DFT results

r²SCAN predicts that NbO₅Ta (space group P2/m, #10) (under biaxial strain of +2.4% in the (001) plane, other dimensions fixed) (remark: doubtful) has a mean electron effective mass of 1.37 m_e.
Tersoff (force field) gives wurtzite GeSi (-1% [1-100] uniaxial strain) a lowest optical phonon at the zone centre (negative if imaginary) of 126.5 cm⁻¹.
PBE+U gives Li₂Ni₂O₆Se (space group C2/m, #12) a largest spin moment on one atom of 1.760 μB.
PBE predicts that N₂RuZr (space group R-3m, #166) (under biaxial strain of -1% in the (0001) plane) has a computed band gap of 0.30 eV.
PBEsol gives Mg2ZrGeO6 (space group R3) a volume of 10.6 Å³/atom.
PET-MAD-S 1.6 (machine-learned potential) predicts that Sn3N4 (space group P31c) has a formation energy of 0.20 eV/atom.
EAM (force field) gives Fe₆PdPt (space group P4/mmm, #123) a volume of 12.3 Å³/atom.
PBEsol gives GaGeScSe₄ (space group I-4m2, #119) (constrained to the GeScSbSe₄ lattice) a density of states within about 0.2 eV of the Fermi level of 0.357 states/eV per atom.